Computed values

a CaGaMgO6Ta(010) slab (space group Pc, no. 7) (against: SiC) was studied in band alignment (HSE06, as a correction to r2SCAN) (remark: about 1.4 eV more on a face of like energy), where its barrier for electrons from cubic SiC by HSE06 equals 1.35 eV.